Calculated properties

| crystal | case | functional | remark | result |
|---|---|---|---|---|
| the sublimation 1/2 Zr2(NMe2)8(s) → ZrC8H24N4(g) | molecular crystal, space group C2/c, 2 formula units per primitive cell, hypothetical packing copied from the Hf analogue | r2SCAN+rVV10//rev-vdW-DF2 | the same calculation in rev-vdW-DF2 missed its lab check on differences between like compounds | magnitude of the static lattice energy (vibrations neglected) 121.4 kJ mol⁻¹; enthalpy change on sublimation at 298 K 115.2 kJ mol⁻¹ |
| solid Ta(tBu-amd)2(NtBu)Br | crystalline molecular solid, P21/c, 4 formula units per primitive unit cell, crystallographic disorder removed in the model | r2SCAN-D4//rev-vdW-DF2 | the same calculation in rev-vdW-DF2 missed its lab check on differences between like compounds | magnitude of the static lattice energy (vibrations neglected) 127.5 kJ mol⁻¹; ΔH$_{sub}$(298 K) estimated as ΔE$_{static}$ − 2RT 122.6 kJ mol⁻¹; change in D4 dispersion energy on sublimation (static, gas minus crystal) 88.2 kJ mol⁻¹ |
| solid Cd(C8H20N2)(hfac)2 (C8H20N2 has SMILES CCN(C)CCN(C)CC) | crystalline molecular solid, P21/c, 4 formula units per primitive unit cell, crystallographic disorder removed in the model | r2SCAN-D4//rev-vdW-DF2 | the same calculation in rev-vdW-DF2 missed its lab check on differences between like compounds | magnitude of the static lattice energy (vibrations neglected) 129.3 kJ mol⁻¹; ΔH$_{sub}$(298 K) estimated as ΔE$_{static}$ − 2RT 124.3 kJ mol⁻¹; change in D4 dispersion energy on sublimation (static, gas minus crystal) 76.7 kJ mol⁻¹ |
| solid Zr(C15H28N3)(hmds)(NMe2)2 (C15H28N3 has SMILES CN(C)C(=NC1CCCCC1)[N-]C1CCCCC1) | molecular crystal, space group P-1, 2 formula units per primitive cell | r2SCAN-D4//rev-vdW-DF2 | the same calculation in rev-vdW-DF2 missed its lab check on differences between like compounds | magnitude of the static lattice energy (vibrations neglected) 139.9 kJ mol⁻¹; ΔH$_{sub}$(298 K) estimated as ΔE$_{static}$ − 2RT 135.0 kJ mol⁻¹; change in D4 dispersion energy on sublimation (static, gas minus crystal) 104.0 kJ mol⁻¹ |
| sublimation Zn2(C5H11N2)4(s) → Zn2(C5H11N2)4(g) (C5H11N2 has SMILES C=C(C)[N-]N(C)C) | crystalline molecular solid of P21 symmetry, 2 formula units per primitive unit cell | PBE0-D4//rev-vdW-DF2 | the same calculation in rev-vdW-DF2 missed its lab check on differences between like compounds | magnitude of the static lattice energy (vibrations neglected) 125.1 kJ mol⁻¹; ΔH$_{sub}$(298 K) estimated as ΔE$_{static}$ − 2RT 120.1 kJ mol⁻¹; change in D4 dispersion energy on sublimation (static, gas minus crystal) 143.4 kJ mol⁻¹ |
| sublimation 1/2 In2(C6H14NO)2(Me)4(s) → InC8H20NO(g) (C6H14NO has SMILES CNCC(C)(C)C[O-]) | molecular solid in P21/c, primitive cell of 2 formula units, assumed to pack like the corresponding aluminum compound | PBE0-D4//rev-vdW-DF2 | the same calculation in rev-vdW-DF2 missed its lab check on differences between like compounds | magnitude of the static lattice energy (vibrations neglected) 128.7 kJ mol⁻¹; ΔH$_{sub}$(298 K) estimated as ΔE$_{static}$ − 2RT 123.8 kJ mol⁻¹ |
| sublimation 1/4 Zn4(OtBu)4(Et)4(s) → ZnC6H14O(g) | crystalline molecular solid, P$\bar{1}$, 2 formula units per primitive unit cell, crystallographic disorder removed in the model | PBE0-D4//rev-vdW-DF2 | the same calculation in rev-vdW-DF2 missed its lab check on differences between like compounds | magnitude of the static lattice energy (vibrations neglected) 157.8 kJ mol⁻¹; ΔH$_{sub}$(298 K) estimated as ΔE$_{static}$ − 2RT 152.8 kJ mol⁻¹ |
| solid Al(C4H11N)(Me)Cl2 (C4H11N has SMILES CC(C)(C)N) | molecular crystal, space group P212121, 4 formula units per primitive cell | rev-vdW-DF2 | this method missed its lab check on differences between like compounds; this functional's sublimation energies depend on the pseudopotentials | magnitude of the static lattice energy (vibrations neglected) 115.4 kJ mol⁻¹; enthalpy change on sublimation at 298 K 110.4 kJ mol⁻¹; static sublimation energy without molecular relaxation 125.7 kJ mol⁻¹; negative of the intramolecular strain energy in the crystal -10.3 kJ mol⁻¹ |
| solid Ni(C4H7N2O2)2 (C4H7N2O2 has SMILES CC(=N[O-])C(C)=NO) | molecular crystal, space group C2/c | PBE0-D4//rev-vdW-DF2 | the same calculation in rev-vdW-DF2 missed its lab check on differences between like compounds; the crystal has an imaginary mode | magnitude of the static lattice energy (vibrations neglected) 140.2 kJ mol⁻¹; enthalpy change on sublimation at 298 K 134.1 kJ mol⁻¹; change in D4 dispersion energy on sublimation (static, gas minus crystal) 134.2 kJ mol⁻¹ |
| solid Ga(MeCN)Cl3 | molecular crystal, space group P21/c | r2SCAN+rVV10//rev-vdW-DF2 | the same calculation in rev-vdW-DF2 missed its lab check on differences between like compounds | magnitude of the static lattice energy (vibrations neglected) 118.3 kJ mol⁻¹; enthalpy change on sublimation at 298 K 113.7 kJ mol⁻¹ |
| solid Ba(C9H23N3)(C2H12B2N)2 (C9H23N3 has SMILES CN(C)CCN(C)CCN(C)C, C2H12B2N has SMILES [BH3-][N+]([BH3-])(C)C) | P21/c phase, molecular solid, 4 formula units in each primitive cell | r2SCAN+rVV10//rev-vdW-DF2 | the same calculation in rev-vdW-DF2 missed its lab check on differences between like compounds | magnitude of the static lattice energy (vibrations neglected) 154.7 kJ mol⁻¹; ΔH$_{sub}$(298 K) estimated as ΔE$_{static}$ − 2RT 149.8 kJ mol⁻¹ |
| solid C5H10Si (SMILES C#C[Si](C)(C)C) | crystalline molecular solid of P21 symmetry, 6 formula units per primitive unit cell | PBE0-D4//rev-vdW-DF2 | the same calculation in rev-vdW-DF2 missed its lab check on differences between like compounds | magnitude of the static lattice energy (vibrations neglected) 50.9 kJ mol⁻¹; enthalpy change on sublimation at 298 K 46.7 kJ mol⁻¹; change in D4 dispersion energy on sublimation (static, gas minus crystal) 50.7 kJ mol⁻¹ |
| sublimation Zn4(OCH2tBu)4(Et)4(s) → Zn4(OCH2tBu)4(Et)4(g) | P42/n phase, molecular solid, 2 formula units in each primitive cell | r2SCAN-D4//rev-vdW-DF2 | the same calculation in rev-vdW-DF2 missed its lab check on differences between like compounds | magnitude of the static lattice energy (vibrations neglected) 153.8 kJ mol⁻¹; enthalpy change on sublimation at 298 K 152.0 kJ mol⁻¹; change in D4 dispersion energy on sublimation (static, gas minus crystal) 113.3 kJ mol⁻¹ |
| the sublimation Ga2(hmds)2(C7H17N2)2H2(s) → Ga2(hmds)2(C7H17N2)2H2(g) (C7H17N2 has SMILES CN(C)CC(C)(C)C[NH-]) | molecular crystal, space group P21/c, 2 formula units per primitive cell | r2SCAN-D4//rev-vdW-DF2 | the same calculation in rev-vdW-DF2 missed its lab check on differences between like compounds | magnitude of the static lattice energy (vibrations neglected) 159.3 kJ mol⁻¹; ΔH$_{sub}$(298 K) estimated as ΔE$_{static}$ − 2RT 154.4 kJ mol⁻¹; change in D4 dispersion energy on sublimation (static, gas minus crystal) 119.9 kJ mol⁻¹ |
| solid C9H27ClSi4 (SMILES C[Si](C)(C)[Si](Cl)([Si](C)(C)C)[Si](C)(C)C) | molecular crystal, space group Pa-3, 8 formula units per primitive cell | r2SCAN+rVV10//rev-vdW-DF2 | the same calculation in rev-vdW-DF2 missed its lab check on differences between like compounds | magnitude of the static lattice energy (vibrations neglected) 94.2 kJ mol⁻¹; ΔH$_{sub}$(298 K) estimated as ΔE$_{static}$ − 2RT 89.2 kJ mol⁻¹ |
| solid Ca(tmeda)(C2H12B2N)2 (C2H12B2N has SMILES [BH3-][N+]([BH3-])(C)C) | P21/c phase, molecular solid, 4 formula units in each primitive cell | PBE0-D4//rev-vdW-DF2 | the same calculation in rev-vdW-DF2 missed its lab check on differences between like compounds | magnitude of the static lattice energy (vibrations neglected) 106.3 kJ mol⁻¹; ΔH$_{sub}$(298 K) estimated as ΔE$_{static}$ − 2RT 101.3 kJ mol⁻¹; change in D4 dispersion energy on sublimation (static, gas minus crystal) 105.0 kJ mol⁻¹ |
| solid Hf(C14H24N)(C7H7) (C14H24N has SMILES Cc1c(C(C)(C)C)[n-]c(C(C)(C)C)c1C, C7H7 has SMILES C1=CC=C[CH-]C=C1) | molecular crystal, space group P212121, 4 formula units per primitive cell, hypothetical packing copied from the Zr analogue | rev-vdW-DF2 | this method missed its lab check on differences between like compounds; this functional's sublimation energies depend on the pseudopotentials | magnitude of the static lattice energy (vibrations neglected) 129.3 kJ mol⁻¹; ΔH$_{sub}$(298 K) estimated as ΔE$_{static}$ − 2RT 124.4 kJ mol⁻¹; static sublimation energy without molecular relaxation 132.7 kJ mol⁻¹; negative of the intramolecular strain energy in the crystal -3.4 kJ mol⁻¹ |
| the sublimation 1/2 Nb2Cl10(s) → NbCl5(g) | molecular crystal, space group P21/c, 2 formula units per primitive cell | r2SCAN+rVV10//rev-vdW-DF2 | the same calculation in rev-vdW-DF2 missed its lab check on differences between like compounds | magnitude of the static lattice energy (vibrations neglected) 87.8 kJ mol⁻¹; enthalpy change on sublimation at 298 K 83.0 kJ mol⁻¹ |
| sublimation Zr2(thd)2(OiPr)6(s) → Zr2(thd)2(OiPr)6(g) | molecular crystal, space group P-1, 1 formula unit per primitive cell, an ordered model of a disordered crystal | r2SCAN+rVV10//rev-vdW-DF2 | the same calculation in rev-vdW-DF2 missed its lab check on differences between like compounds | magnitude of the static lattice energy (vibrations neglected) 202.0 kJ mol⁻¹; enthalpy change on sublimation at 298 K 200.2 kJ mol⁻¹ |
| bulk solid Ni(C$_5$H$_5$)$_2$ | crystalline molecular solid, P21/c, 2 formula units per primitive unit cell, crystallographic disorder removed in the model | rev-vdW-DF2 | this method missed its lab check on differences between like compounds; this functional's sublimation energies depend on the pseudopotentials | magnitude of the static lattice energy (vibrations neglected) 83.8 kJ mol⁻¹; enthalpy change on sublimation at 298 K 77.6 kJ mol⁻¹; static sublimation energy without molecular relaxation 84.7 kJ mol⁻¹; negative of the intramolecular strain energy in the crystal -0.9 kJ mol⁻¹ |
| solid C8H22Cl2N2Si3 (SMILES C[Si](C)(C)N1CCN([Si](C)(C)C)[Si]1(Cl)Cl) | molecular crystal, space group Pbcn, 4 formula units per primitive cell | r2SCAN-D4//rev-vdW-DF2 | the same calculation in rev-vdW-DF2 missed its lab check on differences between like compounds | magnitude of the static lattice energy (vibrations neglected) 96.4 kJ mol⁻¹; ΔH$_{sub}$(298 K) estimated as ΔE$_{static}$ − 2RT 91.4 kJ mol⁻¹; change in D4 dispersion energy on sublimation (static, gas minus crystal) 65.3 kJ mol⁻¹ |
| sublimation Cu2(iPr-guan)2(s) → Cu2(iPr-guan)2(g) | crystalline molecular solid of C2221 symmetry, 2 formula units per primitive unit cell | rev-vdW-DF2 | this method missed its lab check on differences between like compounds; this functional's sublimation energies depend on the pseudopotentials | magnitude of the static lattice energy (vibrations neglected) 128.2 kJ mol⁻¹; enthalpy change on sublimation at 298 K 124.7 kJ mol⁻¹; static sublimation energy without molecular relaxation 135.1 kJ mol⁻¹; negative of the intramolecular strain energy in the crystal -6.9 kJ mol⁻¹ |
| solid Ga(C9H19N2)2Cl (C9H19N2 has SMILES CCC(=NC(C)C)[N-]C(C)C) | molecular solid in C2/c, primitive cell of 2 formula units, assumed to pack like the corresponding aluminum compound | PBE0-D4//rev-vdW-DF2 | the same calculation in rev-vdW-DF2 missed its lab check on differences between like compounds | magnitude of the static lattice energy (vibrations neglected) 113.8 kJ mol⁻¹; ΔH$_{sub}$(298 K) estimated as ΔE$_{static}$ − 2RT 108.9 kJ mol⁻¹; change in D4 dispersion energy on sublimation (static, gas minus crystal) 128.4 kJ mol⁻¹ |
| solid Sn(C9H15N2Si)Cl3 (C9H15N2Si has SMILES Cc1cccc([N-][Si](C)(C)C)n1) | P$\bar{1}$ phase, molecular solid, 4 formula units in each primitive cell | rev-vdW-DF2 | this method missed its lab check on differences between like compounds; this functional's sublimation energies depend on the pseudopotentials | magnitude of the static lattice energy (vibrations neglected) 120.1 kJ mol⁻¹; ΔH$_{sub}$(298 K) estimated as ΔE$_{static}$ − 2RT 115.1 kJ mol⁻¹; static sublimation energy without molecular relaxation 125.6 kJ mol⁻¹; negative of the intramolecular strain energy in the crystal -5.5 kJ mol⁻¹ |
| solid Ga(PMe3)Cl3 | molecular solid in P21/m, primitive cell of 2 formula units, assumed to pack like the corresponding aluminum compound | rev-vdW-DF2 | this method missed its lab check on differences between like compounds; this functional's sublimation energies depend on the pseudopotentials | magnitude of the static lattice energy (vibrations neglected) 120.8 kJ mol⁻¹; enthalpy change on sublimation at 298 K 116.0 kJ mol⁻¹; static sublimation energy without molecular relaxation 139.8 kJ mol⁻¹; negative of the intramolecular strain energy in the crystal -19.0 kJ mol⁻¹ |
| solid Ag(C10H10F7O2)(PEt3) (C10H10F7O2 has SMILES CC(C)(C)C(=O)C=C([O-])C(F)(F)C(F)(F)C(F)(F)F) | molecular crystal, space group Pbcn, 8 formula units per primitive cell | r2SCAN-D4//rev-vdW-DF2 | the same calculation in rev-vdW-DF2 missed its lab check on differences between like compounds | magnitude of the static lattice energy (vibrations neglected) 135.7 kJ mol⁻¹; enthalpy change on sublimation at 298 K 132.1 kJ mol⁻¹; change in D4 dispersion energy on sublimation (static, gas minus crystal) 78.7 kJ mol⁻¹ |
| sublimation of 2 ZnCl$_2$(s) to Zn$_2$Cl$_4$(g) | framework structure, space group Pna21, 4 formula units per primitive cell | PBE0-D4//rev-vdW-DF2 | the same calculation in rev-vdW-DF2 missed its lab check on differences between like compounds | magnitude of the static lattice energy (vibrations neglected) 206.5 kJ mol⁻¹; enthalpy change on sublimation at 298 K 201.6 kJ mol⁻¹ |
| solid Ga(tBu-dad)I2 | crystalline molecular solid of P21 symmetry, 2 formula units per primitive unit cell | r2SCAN+rVV10//rev-vdW-DF2 | the same calculation in rev-vdW-DF2 missed its lab check on differences between like compounds | magnitude of the static lattice energy (vibrations neglected) 106.6 kJ mol⁻¹; ΔH$_{sub}$(298 K) estimated as ΔE$_{static}$ − 2RT 101.7 kJ mol⁻¹ |
| solid Si6Cl12 (SMILES Cl[Si]1(Cl)[Si](Cl)(Cl)[Si](Cl)(Cl)[Si](Cl)(Cl)[Si](Cl)(Cl)[Si]1(Cl)Cl) | C2/c phase, molecular solid, 2 formula units in each primitive cell | rev-vdW-DF2 | this method missed its lab check on differences between like compounds; this functional's sublimation energies depend on the pseudopotentials | magnitude of the static lattice energy (vibrations neglected) 112.4 kJ mol⁻¹; enthalpy change on sublimation at 298 K 107.5 kJ mol⁻¹; static sublimation energy without molecular relaxation 115.5 kJ mol⁻¹; negative of the intramolecular strain energy in the crystal -3.1 kJ mol⁻¹ |
| solid Ti(C14H16Ge) (C14H16Ge has SMILES [CH3][Ge]([CH3])([C]1=CC=CC=C[CH-]1)[c-]1cccc1) | molecular crystal, orthorhombic, sp. gr. Pnma, 4 f.u. per unit cell | rev-vdW-DF2 | this method missed its lab check on differences between like compounds; this functional's sublimation energies depend on the pseudopotentials | magnitude of the static lattice energy (vibrations neglected) 110.0 kJ mol⁻¹; ΔH$_{sub}$(298 K) estimated as ΔE$_{static}$ − 2RT 105.1 kJ mol⁻¹; static sublimation energy without molecular relaxation 111.6 kJ mol⁻¹; negative of the intramolecular strain energy in the crystal -1.6 kJ mol⁻¹ |
| sublimation Hf2(NMe2)8(s) → Hf2(NMe2)8(g) | C2/c phase, molecular solid, 2 formula units in each primitive cell | r2SCAN+rVV10//rev-vdW-DF2 | the same calculation in rev-vdW-DF2 missed its lab check on differences between like compounds | magnitude of the static lattice energy (vibrations neglected) 155.1 kJ mol⁻¹; enthalpy change on sublimation at 298 K 152.2 kJ mol⁻¹ |
| sublimation 1/2 Ga2(C2H7N2)2(Me)4(s) → GaC4H13N2(g) (C2H7N2 has SMILES CN(C)[NH-]) | crystalline molecular solid, P$\bar{1}$ symmetry, primitive-cell Z = 1 | r2SCAN+rVV10//rev-vdW-DF2 | the same calculation in rev-vdW-DF2 missed its lab check on differences between like compounds | magnitude of the static lattice energy (vibrations neglected) 151.9 kJ mol⁻¹; enthalpy change on sublimation at 298 K 144.2 kJ mol⁻¹ |